Within r²SCAN, the (Pt_Si–Ga_Si) defect complex in Si (charge -1) (remark: such values missed their lab check; the ground state's spin is unsure; one k-point can split like atoms by about 0.3 eV; the frozen core may make Si's shifts 10 to 20% too large) is found to have a Si 2p binding energy shift from the defect-free crystal in the initial-state approximation, for one atom 2.8 Å from the defect centre (lower value of 2 site types at this distance) of -0.18 eV, a Si 2p BE shift vs. defect-free bulk in the initial-state approximation (single atom 2.8 Å from the defect centre, higher-valued of 2 environments at this distance) of -0.11 eV, a Si 2p binding energy shift from the defect-free crystal in the initial-state approximation, for one atom 3.0 Å from the defect centre (lower value of 2 site types at this distance) of -0.88 eV, a silicon 2p initial-state chemical shift in binding energy, referenced to the perfect lattice and averaged over the 2 atoms in the higher-valued of 2 distinct sets lying 3.0 Å from the centre of the defect of -0.52 eV, an initial-state Si 2p core-level binding energy shift relative to the pristine crystal for an atom 3.1 Å from the defect center of -0.66 eV and an initial-state Si 2p core-level shift (CLS) in binding energy vs. pristine bulk, mean over 2 atoms 3.9 Å from the defect centre of -0.18 eV. Within transition-state theory on HSE06-D3(BJ)//r2SCAN+rVV10 with a CCSD(T) cluster correction, the reaction O-H* + AsCl3 → O-AsCl2* + HCl (first ligand exchange) on α-cristobalite SiO2(101) slab with 4.9 single Si–OH groups per square nanometer of surface (1.63 nm² cell) (remark: r2SCAN+rVV10 missed its lab check on barriers) is found to have a decadic logarithm of the unimolecular rate constant (s⁻¹) for reaction of the adsorbed complex at 300 °C of 2.0 and a decadic logarithm of the unimolecular rate constant (s⁻¹) for reaction of the adsorbed complex at 400 °C of 3.4. Within r²SCAN, an In atom (bonded to 6 O; 3.11 Å from the defect) at interstitial H (charge -1; as a hydroxyl; nearest metals Ga at 2.4 Å, In at 2.7 Å, Ga at 2.8 Å, Ga at 3.0 Å and Ga at 3.0 Å) in non-crystalline In–Ga–Zn oxide with [In]:[Ga]:[Zn] = 3:2:1 (remark: such values missed their lab check, which had only other elements; a learned potential made the glass; metals trap two of the electrons, and in HSE06 such forms are almost never as stable as charge +1) is found to have a ¹¹⁵In C_Q of 223 MHz and a quadrupole asymmetry parameter η of 0.19. Within HSE, Al on Zn's site next to Li on Zn's site in InGaZnO4 in P2/m (Ga and Zn ordered in rows, charge +1, spin 1/2, about C1 symmetry, nucleus: Li with 4 O at 1.92 to 2.04 Å, part of the defect, 2.01 Å from the atom with the most spin) is found to have a smallest-magnitude principal value of the ⁷Li hyperfine tensor of 2.11 MHz, a ⁷Li principal hyperfine coupling constant of intermediate magnitude of -5.30 MHz and an A(⁷Li) principal value (largest in magnitude) of -6.25 MHz. Within HSE, carbon substituting for oxygen near the interface of amorphous Al2O3 on amorphous In3GaZn2O8 (5.3 Å into the amorphous In3GaZn2O8 from interface 1) (remark: one site in one model; one charge is only metastable; includes a wider rearrangement of the stack; an unsure charge correction; this method missed its lab check) is found to have a thermodynamic transition level ε(+6/+5) relative to the valence band maximum of amorphous In3GaZn2O8 of 5.21 eV. Within r²SCAN, an O atom (bonded to 3 In and 1 Zn; 3.56 Å from the defect) at an O vacancy with one H 3.5 Å away (charge -1; as H on metal; the missing O was bonded to 1 In and 3 Zn; the metals nearest to the vacant site are In at 1.6 Å, Zn at 1.9 Å, Zn at 2.6 Å, Zn at 2.6 Å and Zn at 3.0 Å) in amorphous In-Zn-O with In:Zn = 1:5 (remark: such values missed their lab check; a learned potential made the glass; metals trap two of the electrons, and in HSE06 such forms are almost never as stable as charge +1; includes a lasting rearrangement of the glass) is found to have a ¹⁷O quadrupolar coupling constant C_Q of -1.56 MHz and a quadrupole asymmetry parameter η of 0.78. initially bare diamond(100), with symmetric dimers (2×1), after adsorbing 4.0 HCl per nm² (1.01 nm² cell) was studied in r2SCAN+rVV10 (remark: r2SCAN+rVV10's magnetism here may be an artefact; this method missed its lab check on level shifts), where its highest occupied state of the slab's upper half relative to the vacuum level equals -6.24 eV and its local LUMO energy in the slab's upper half (vacuum level as zero) equals -3.72 eV. Within RPBE, a Si dangling bond (backed by three Si, a centre of the Pb family) near the interface of SiO2 layer on Si(001) (model no. 2) (1.2 Å into the Si from interface 2, total charge 0, reaction: Si-H + NH3 → Si-NH2 + H2) (remark: one path at one site in one model; the bonds that change differ from those named; the products have a lower arrangement; not checked against measurements) is found to have a reverse barrier of 0.56 eV and a reaction energy (negative = exothermic) of 1.28 eV.